Crystal & Space group & Case & Method & Theoretical widest gap near the Fermi level [eV] & Theoretical gap between filled and empty levels [eV] \\
\hline
triclinic La2W2O9 & P-1 & scandium at the tungsten position (5-fold site), 1 in 4 & r2SCAN+rVV10 & 2.641 & 0.747 \\